{"compound": "GaAl3PSb3", "space_group": "R3m", "system": "(11-20) surface, 6.4 Å film", "method": "GGA-PBEsol", "surface formation energy [J/m²]": 0.62}
{"compound": "Ni₃Sb₂As₂(0 1 0)", "space_group": "#14", "system": "6.4 Å film", "method": "HSE", "remark": "doubtful: it includes the strain energy of another functional's geometry", "surface formation energy [J/m²]": 0.96}
{"compound": "ordered Cd₀.₅Zn₀.₅S(0 1 0)", "space_group": "#26", "system": "20.6 Å film", "method": "BEEF-vdW", "remark": "doubtful: it includes the strain energy of another functional's geometry", "surface formation energy [J/m²]": 0.44}
{"compound": "MgCd2Hg2Te5", "space_group": "R3m", "system": "(11-20) surface, 4.6 Å film", "method": "HSE", "surface formation energy [J/m²]": 0.17}
{"compound": "NaLiBe₂As₂(112̄0)", "space_group": "#164", "system": "3.8 Å film", "method": "TPSS", "remark": "doubtful: it includes the strain energy of another functional's geometry", "surface formation energy [J/m²]": 0.53}
{"compound": "TaMoN₂(112̄0)", "space_group": "#164", "system": "8.6 Å film", "method": "HSE", "remark": "doubtful: it includes the strain energy of another functional's geometry", "surface formation energy [J/m²]": 2.63}
{"compound": "Nb₆WRh(1 0 0)", "space_group": "#139", "system": "11.4 Å film", "method": "HSE", "remark": "doubtful: it includes the strain energy of another functional's geometry", "surface formation energy [J/m²]": 2.64}
{"compound": "Co₅Cu₂(1 0 0)", "space_group": "#71", "system": "6.2 Å film", "method": "EAM (force field)", "surface formation energy [J/m²]": 2.12}
{"compound": "Rh5NiIn6", "space_group": "P2/m", "system": "(001) surface, 6.8 Å film", "method": "vdW-DF3-opt1", "remark": "doubtful: it includes the strain energy of another functional's geometry", "surface formation energy [J/m²]": 1.29}
{"compound": "Ni₂AuSn₂Sb₂(101̄1)", "space_group": "#166", "system": "11.0 Å film", "method": "r²SCAN", "surface formation energy [J/m²]": 0.59}
{"compound": "Ca₂Au₂Al(1 0 0)", "space_group": "#15", "system": "14.8 Å film", "method": "r²SCAN", "surface formation energy [J/m²]": 0.67}
{"compound": "SrAgCu", "space_group": "P-6m2", "system": "(11-20) surface, 13.4 Å film", "method": "mBEEF", "remark": "doubtful: it includes the strain energy of another functional's geometry", "surface formation energy [J/m²]": 0.70}
{"compound": "ordered Cd₀.₅Zn₀.₅O(0 1 0)", "space_group": "#33", "system": "6.9 Å film", "method": "GGA-PBEsol", "surface formation energy [J/m²]": 0.92}
{"compound": "BaZnInGa₂(0 1 0)", "space_group": "#44", "system": "11.3 Å film", "method": "GGA-PBEsol", "surface formation energy [J/m²]": 0.79}
{"compound": "TiNi₃Zn₂(101̄0)", "space_group": "#164", "system": "10.6 Å film", "method": "r²SCAN", "surface formation energy [J/m²]": 2.12}
{"compound": "AgCu₉(0 1 0)", "space_group": "#12", "system": "5.4 Å film", "method": "HISS", "remark": "doubtful: it includes the strain energy of another functional's geometry", "surface formation energy [J/m²]": 1.32}
{"compound": "Pd₄AuSn(1 0 0)", "space_group": "#12", "system": "12.5 Å film", "method": "DFT-LDA", "remark": "doubtful: it includes the strain energy of another functional's geometry", "surface formation energy [J/m²]": 1.90}
{"compound": "Y₄Ru₃Ni(1 0 0)", "space_group": "#139", "system": "4.7 Å film", "method": "HISS", "remark": "doubtful: it includes the strain energy of another functional's geometry", "surface formation energy [J/m²]": 1.58}
{"compound": "Rh₃Ni(1 1 0)", "space_group": "#47", "system": "6.5 Å film", "method": "DFT-LDA", "remark": "doubtful: it includes the strain energy of another functional's geometry", "surface formation energy [J/m²]": 2.70}
{"compound": "NaSnF₂Cl(1 1 0)", "space_group": "#11", "system": "10.0 Å film", "method": "DFT-LDA", "remark": "doubtful: it includes the strain energy of another functional's geometry", "surface formation energy [J/m²]": 0.58}
{"compound": "Sc₂Ru₃In(1 0 0)", "space_group": "#65", "system": "8.8 Å film", "method": "r2SCAN+D3(BJ)-ATM", "surface formation energy [J/m²]": 2.21}
{"compound": "Fe₅B₂(1 0 0)", "space_group": "#65", "system": "4.3 Å film", "method": "GGA-PBEsol", "surface formation energy [J/m²]": 3.28}
{"compound": "CsNa2F3", "space_group": "Immm", "system": "(010) surface, 6.9 Å film", "method": "r²SCAN", "surface formation energy [J/m²]": 0.34}
{"compound": "Cs₃AuGe₄(1 0 0)", "space_group": "#59", "system": "7.1 Å film", "method": "HSE", "surface formation energy [J/m²]": 0.22}
{"compound": "IrPTe(0 0 1)", "space_group": "#198", "system": "9.0 Å film", "method": "SG4", "remark": "doubtful: it includes the strain energy of another functional's geometry", "surface formation energy [J/m²]": 1.35}
{"compound": "Ru2PtNiAl4", "space_group": "R-3m", "system": "(11-20) surface, 10.5 Å film", "method": "GGA-PBEsol", "surface formation energy [J/m²]": 2.01}
{"compound": "Mg₃Ag₂Ga₉(1 0 0)", "space_group": "#12", "system": "12.0 Å film", "method": "GGA-PBEsol", "surface formation energy [J/m²]": 0.81}
{"compound": "perovskite GdTiO₃(1 0 0)", "system": "11.2 Å film", "method": "r²SCAN", "remark": "doubtful: it includes the strain energy of another functional's geometry", "surface formation energy [J/m²]": 1.25}
{"compound": "Ca₂ScO₃(0 0 1)", "space_group": "#71", "system": "4.9 Å film", "method": "r²SCAN", "surface formation energy [J/m²]": 0.99}
{"compound": "ordered SrS₀.₂Se₀.₈(1 0 0)", "space_group": "#139", "system": "4.4 Å film", "method": "GGA-PBEsol", "surface formation energy [J/m²]": 0.68}
{"compound": "NdRh₂P₂(1 0 0)", "space_group": "#129", "system": "4.1 Å film", "method": "PET-OMat-S (machine-learned potential)", "surface formation energy [J/m²]": 1.09}
{"compound": "Ga2AlNAs2", "space_group": "Cm", "system": "(010) surface, 7.5 Å film", "method": "r²SCAN", "surface formation energy [J/m²]": 0.64}